compound & symmetry & case & method & result \\
\hline
NiAs-type PdSb & - & - & PBE & electronic DOS in a window of about ±0.4 eV centered on the Fermi energy 0.440 states/eV per atom \\
L12 Pt₃Mn & Pm-3m & neutral Pt vacancy defect, 32-atom cell & PBEsol & electronic DOS in a window of about ±0.4 eV centered on the Fermi energy 0.865 states/eV per atom; spin polarization near the Fermi level 30.50 %; maximum site-projected spin moment 3.777 μ_B \\